| formula | case | theory | remark | polar cation–anion off-centring along the film normal in cation layer 13 [angstrom] | polar cation–anion off-centring along the film normal in cation layer 14 [angstrom] | polar cation–anion off-centring along the film normal in cation layer 15 [angstrom] | polar cation–anion off-centring along the film normal in cation layer 16 [angstrom] | polar cation–anion off-centring along the film normal in cation layer 17 [angstrom] |
|---|---|---|---|---|---|---|---|---|
| short-circuited capacitor of tetragonal P4mm PbZr0.5Ti0.5O3(001) with TiC(001) electrodes | 17 cation planes thick, ending in (Zr,Ti)O2, ordered alloy, rock-salt TiC strained to fit the film, abrupt single-domain model, planes counted from the interface that the polarization points away from | r2SCAN+rVV10 | not checked against measurements; the electrode is strained by up to 7.7% | 0.32 | 0.43 | 0.31 | 0.47 | 0.19 |